Calculated properties

With r2SCAN+rVV10, we obtain for a Cl atom (in Cl4Ta; bonded to Ta) of the adsorbed product of the step TaCl5 → TaCl4* + Cl* on bare Rh(111) (coverage 1.01 per nm²) (remark: the product may have lower forms) a bond length d(Cl-Ta) of 2.31 angstrom and a z coordinate relative to the highest non-hydrogen atom of the slab without adsorbate of 3.6 angstrom.